Computed values

Within r2SCAN with independent particles and HSE06's gap, at 589 nm, SnSbSF₃ in Pm is found to have an optical birefringence at λ = 589 nm (provided ħω is below the direct bandgap) of 0.402 and a refractive index at 589 nm (for photon energies below the direct gap) of 2.18.
Zn2MoO4(TeO3) in P21 was studied in r2SCAN with independent particles and HSE06's gap, at 589 nm, where its optical birefringence at λ = 589 nm (provided ħω is below the direct bandgap) equals 0.030 and its refractive index at 589 nm (for photon energies below the direct gap) equals 2.05.
LiGe₂N₃ in Imm2 was studied in r2SCAN+rVV10 with independent particles and HSE06's gap, at 589 nm, where its optical birefringence at λ = 589 nm (provided ħω is below the direct bandgap) equals 0.016 and its refractive index at 589 nm (for photon energies below the direct gap) equals 2.20.
SnO in Fm3̄ was studied in r2SCAN with independent particles and HSE06's gap, at 589 nm, where its optical birefringence at λ = 589 nm (provided ħω is below the direct bandgap) equals 0.000 and its refractive index at 589 nm (for photon energies below the direct gap) equals 1.88.